{"compound": "cubic Pr21Fe8C12Bi7", "space_group": "Fm-3m", "method": "r²SCAN", "shear modulus [GPa]": 44.9, "Young's modulus [GPa]": 110, "Poisson ratio": 0.23, "density [g/cm³]": 7.53, "hydrostatic bulk modulus [GPa]": 67.2, "universal anisotropy index": 0.03}
{"compound": "orthorhombic Sc3AlGe2 (scandium aluminum germanide)", "space_group": "Immm", "method": "r²SCAN", "shear modulus [GPa]": 65.2, "Young's modulus [GPa]": 159, "Poisson ratio": 0.22, "density [g/cm³]": 4.42, "hydrostatic bulk modulus [GPa]": 93.0, "universal anisotropy index": 0.52}
{"compound": "tetragonal V5Cr4Mn intermetallic", "space_group": "P4/mmm", "method": "r²SCAN", "shear modulus [GPa]": 65.1, "Young's modulus [GPa]": 166, "Poisson ratio": 0.28, "density [g/cm³]": 6.75, "hydrostatic bulk modulus [GPa]": 125, "universal anisotropy index": 0.82}
{"compound": "Mn2O(PO4)", "space_group": "Pnma", "method": "r2SCAN+U", "shear modulus [GPa]": 38.9, "Young's modulus [GPa]": 104, "Poisson ratio": 0.34, "density [g/cm³]": 3.87, "hydrostatic bulk modulus [GPa]": 103, "universal anisotropy index": 0.94}
{"compound": "tetragonal BeCdSi2As4", "space_group": "I-4", "method": "r²SCAN", "shear modulus [GPa]": 46.0, "Young's modulus [GPa]": 115, "Poisson ratio": 0.24, "density [g/cm³]": 4.64, "hydrostatic bulk modulus [GPa]": 74.9, "universal anisotropy index": 0.42}
{"compound": "monoclinic La2PtZn intermetallic", "space_group": "P21/m", "method": "r²SCAN", "shear modulus [GPa]": 13.1, "Young's modulus [GPa]": 36.6, "Poisson ratio": 0.40, "density [g/cm³]": 8.47, "hydrostatic bulk modulus [GPa]": 59.1, "universal anisotropy index": 2.7}
{"compound": "orthorhombic ThReB4 (thorium rhenium boride)", "space_group": "Cmmm", "method": "r²SCAN", "shear modulus [GPa]": 196, "Young's modulus [GPa]": 465, "Poisson ratio": 0.18, "density [g/cm³]": 11.5, "hydrostatic bulk modulus [GPa]": 245, "universal anisotropy index": 0.06}
{"compound": "cubic Zn4SeS3", "space_group": "P-43m", "method": "r²SCAN", "shear modulus [GPa]": 34.1, "Young's modulus [GPa]": 88.9, "Poisson ratio": 0.30, "density [g/cm³]": 4.46, "hydrostatic bulk modulus [GPa]": 74.7, "universal anisotropy index": 0.86}
{"compound": "rhombohedral MgFeTi(PO4)3", "space_group": "R3c", "method": "r2SCAN+U", "shear modulus [GPa]": 64.7, "Young's modulus [GPa]": 168, "Poisson ratio": 0.30, "density [g/cm³]": 3.17, "hydrostatic bulk modulus [GPa]": 136, "universal anisotropy index": 0.11}
{"compound": "K2HgGeSe4", "space_group": "I-42m", "method": "r2SCAN+rVV10", "shear modulus [GPa]": 14.4, "Young's modulus [GPa]": 36.7, "Poisson ratio": 0.27, "density [g/cm³]": 5.12, "hydrostatic bulk modulus [GPa]": 26.4, "universal anisotropy index": 0.69}
{"compound": "orthorhombic BiF3", "method": "r²SCAN", "shear modulus [GPa]": 33.5, "Young's modulus [GPa]": 85.0, "Poisson ratio": 0.27, "density [g/cm³]": 7.94, "hydrostatic bulk modulus [GPa]": 41.2, "universal anisotropy index": 3.8, "experiment": "BiF3 (phase not stated): density = 7.9 g/cm³"}
{"compound": "orthorhombic V12Rh3Pt intermetallic", "space_group": "Pmmm", "method": "r²SCAN", "shear modulus [GPa]": 115, "Young's modulus [GPa]": 296, "Poisson ratio": 0.29, "density [g/cm³]": 8.61, "hydrostatic bulk modulus [GPa]": 235, "universal anisotropy index": 0.29}
{"compound": "triclinic Cu3MnV4O14 (copper manganese vanadium oxide)", "space_group": "P1", "method": "r2SCAN+U", "shear modulus [GPa]": 28.9, "Young's modulus [GPa]": 75.6, "Poisson ratio": 0.31, "density [g/cm³]": 3.77, "hydrostatic bulk modulus [GPa]": 53.0, "universal anisotropy index": 2.6}
{"compound": "NbNiAl2", "space_group": "P4/mmm", "method": "r²SCAN", "shear modulus [GPa]": 84.9, "Young's modulus [GPa]": 217, "Poisson ratio": 0.28, "density [g/cm³]": 6.03, "hydrostatic bulk modulus [GPa]": 164, "universal anisotropy index": 0.74}
{"compound": "monoclinic MgZn7O8 (magnesium zinc oxide)", "space_group": "Cm", "method": "r²SCAN", "shear modulus [GPa]": 42.9, "Young's modulus [GPa]": 117, "Poisson ratio": 0.37, "density [g/cm³]": 5.36, "hydrostatic bulk modulus [GPa]": 146, "universal anisotropy index": 0.06}
{"compound": "cubic Ba2LaAuO6 (barium lanthanum gold oxide)", "space_group": "Fm-3m", "method": "r²SCAN", "shear modulus [GPa]": 55.5, "Young's modulus [GPa]": 146, "Poisson ratio": 0.31, "density [g/cm³]": 7.37, "hydrostatic bulk modulus [GPa]": 130, "universal anisotropy index": 1.3}
{"compound": "tetragonal Cr2RhPt9 intermetallic", "space_group": "P4/mmm", "method": "r²SCAN", "shear modulus [GPa]": 88.2, "Young's modulus [GPa]": 236, "Poisson ratio": 0.34, "density [g/cm³]": 18.2, "hydrostatic bulk modulus [GPa]": 244, "universal anisotropy index": 0.19}
{"compound": "tetragonal ScCu5Al2 intermetallic", "space_group": "P4/mmm", "method": "r²SCAN", "shear modulus [GPa]": 57.0, "Young's modulus [GPa]": 149, "Poisson ratio": 0.30, "density [g/cm³]": 6.40, "hydrostatic bulk modulus [GPa]": 127, "universal anisotropy index": 2.2}
{"compound": "CIPS (CuInP2S6)", "space_group": "Cc", "method": "r2SCAN+rVV10", "shear modulus [GPa]": 20.8, "Young's modulus [GPa]": 51.8, "Poisson ratio": 0.25, "density [g/cm³]": 3.41, "hydrostatic bulk modulus [GPa]": 27.3, "universal anisotropy index": 4.1}
{"compound": "monoclinic Sr2GaGeP", "space_group": "P21/m", "method": "r2SCAN+rVV10", "shear modulus [GPa]": 23.6, "Young's modulus [GPa]": 59.2, "Poisson ratio": 0.25, "density [g/cm³]": 4.12, "hydrostatic bulk modulus [GPa]": 39.3, "universal anisotropy index": 0.53}
{"compound": "tetragonal LaAuO (lanthanum gold oxide)", "space_group": "P4/nmm", "method": "r²SCAN", "shear modulus [GPa]": 15.3, "Young's modulus [GPa]": 43.3, "Poisson ratio": 0.41, "density [g/cm³]": 9.42, "hydrostatic bulk modulus [GPa]": 79.5, "universal anisotropy index": 12}
{"compound": "YCuO3", "space_group": "Pbcm", "method": "r²SCAN", "shear modulus [GPa]": 68.0, "Young's modulus [GPa]": 176, "Poisson ratio": 0.30, "density [g/cm³]": 5.52, "hydrostatic bulk modulus [GPa]": 142, "universal anisotropy index": 0.82}
{"compound": "CaAu4Sn", "space_group": "F-43m", "method": "r²SCAN", "shear modulus [GPa]": 28.2, "Young's modulus [GPa]": 77.4, "Poisson ratio": 0.37, "density [g/cm³]": 12.7, "hydrostatic bulk modulus [GPa]": 101, "universal anisotropy index": 0.51}
{"compound": "triclinic Li4MoO5 (lithium molybdenum oxide)", "space_group": "P-1", "method": "r²SCAN", "shear modulus [GPa]": 57.1, "Young's modulus [GPa]": 141, "Poisson ratio": 0.23, "density [g/cm³]": 3.85, "hydrostatic bulk modulus [GPa]": 83.5, "universal anisotropy index": 2.4}